First-principles data

tetragonal PtS | r2SCAN | crystallographic density Dx: 10.10 g/cm³ | energy relative to competing phases: -124 meV atom⁻¹ | cohesive energy: 4.86 eV per atom [measured: density = 10.254 g/cm³ (cooperite, 298 K, X-ray diffraction), cohesive energy = 4.83 eV per atom]
DyHI2 (space group P6_3/mmc) | HSE06 (remark: 4f levels left out) | calculated electronic band gap: 3.65 eV
Sm4O4Se3 (space group Amm2) | r²SCAN+rVV10 | heat of formation: -3.11 eV per atom
Sb2AsS2 (space group C2/m) | GLLB-SC | calculated ΔEg (smallest vertical gap minus band gap, GLLB-SC): 0.19 eV
In3GaO6 (space group R-3) | HSE06 with spin-orbit coupling where it matters, at 300 K | density of states effective mass for electrons mde with the HSE06 hybrid functional: 0.23 m_0
MgNiMnO4 (space group P4_122) | r²SCAN+U | calculated smallest direct gap: 2.25 eV
CdThMo3O12 (space group P6_3/m) | r2SCAN | net magnetic moment μ: 0.00 μB per atom
Tl4ThTe4 (space group C2/m), I on Te's site | derived from HSE06, and from a hydrogen-like model (on r²SCAN's band mass), and from the study of a defect (r²SCAN, against HSE06's band edges) | formation energy of the donor in its ionized state for EF at the bottom of the conduction band: 1.31 eV
Ca3Pt2Ge3 (space group Cmcm), neutral Pt vacancy, Pt-rich | PBEsol | ΔEf: 2.51 eV
(01-13) TiTaN surface (space group P3m1) | r²SCAN+rVV10 | surface formation energy: 3.29 J m-2
Pt5Cu2Si (space group Pbam) | r2SCAN | net magnetic moment μ: 0.00 μB per atom
Sc2HfN3 (space group P-3m1) | r2SCAN | surface energy of the most stable facet and termination: 1.52 J m-2 | work function of the most stable termination of the lowest-energy surface: 2.02 eV
(010) Ti5Sb3 surface (space group Pnma) | r2SCAN | adsorption energy of intact H2 (r²SCAN): -0.22 eV
Rb3Se5 (space group P1) | r²SCAN+rVV10 | atomic volume: 34.7 Å3/atom
Ga4SnSb2Te (space group I-42m) | HSE06 | calculated electronic band gap: 0.79 eV
Bi2Sn2Se5 (space group P-3m1) | r²SCAN+rVV10 | shear modulus G: 24 GPa | Young's modulus: 59 GPa
tetragonal SiS2 (space group I-42d), (110) surface, atoms: as cut | r²SCAN+rVV10 | depth of the valence band maximum below the vacuum level in semilocal DFT: 6.84 eV | E_vac − E_CBM (semilocal DFT): 3.52 eV
TiNi6Sb (space group P4/mmm) | r2SCAN | heat of formation: -0.27 eV per atom
Pt3CuAs8 (space group R-3) | r²SCAN+rVV10 | heat of formation: -0.40 eV per atom
Tl2Cu2SnTe4 (space group Ibam) | r2SCAN | crystallographic density Dx: 6.97 g/cm³ | energy relative to competing phases: 48 meV atom⁻¹ | cohesive energy: 2.90 eV per atom | density of states at the Fermi energy: 0.21 per eV per atom
La3BiO6 (space group R-3) | r2SCAN | crystallographic density Dx: 6.61 g/cm³ | energy relative to competing phases: 54 meV atom⁻¹ | cohesive energy: 6.16 eV per atom
PtAu2 (space group I4/mmm) | r2SCAN | crystallographic density Dx: 19.52 g/cm³ | energy relative to competing phases: 34 meV atom⁻¹ | cohesive energy: 4.11 eV per atom | density of states at the Fermi energy: 0.40 per eV per atom
Cu2CdSiSe4 (space group Pmn21), interstitial H | the study of a defect (r²SCAN, against HSE06's band edges) | ΔEf of the defect at midgap under optimal growth conditions for its formation: 1.83 eV
CsGaTe2 (space group C2/c) | r²SCAN+rVV10 | shear modulus G: 6 GPa | Young's modulus: 17 GPa
TiTe5 (space group Cmcm) | r²SCAN+D4 | bulk modulus: 24 GPa
(010) MgCoSi2 surface (space group Cmcm) | RPBE | adsorption energy of intact NH3 (RPBE): -0.88 eV
defect chalcopyrite ZnAl2Se4, neutral missing Al atom (v_Al), μ_Al at the Al-rich limit | r2SCAN | ΔEf: 4.40 eV
Ba8Ta7O24 (space group P3m1) | r2SCAN | shear modulus G: 62 GPa | Young's modulus: 160 GPa
(011) MnP-type PdSi surface (space group Pnma) | RPBE | DFT (RPBE) adsorption energy for H*: -0.49 eV | DFT (RPBE) adsorption energy for S*: -0.78 eV | ΔE_H* − ΔE_S* (RPBE): 0.29 eV
HfTaC2 (space group R-3m), nonmagnetic calculation | r2SCAN | crystallographic density Dx: 13.58 g/cm³ | cohesive energy: 8.32 eV per atom | density of states at the Fermi energy: 0.27 per eV per atom [measured: Ta0.5Hf0.5C (alloy, rock salt, Fm-3m): density = 13.6 g/cm³ (X-ray diffraction)]
BaAg (space group Pnma) | r2SCAN (remark: another defect is cheaper) | energy cost of the most favourable interchange of two atoms of different species: 2.55 eV
Al3BN4 (space group Cm) | TASK | calculated difference between the minimum direct gap and the fundamental gap with the TASK functional: 0.00 eV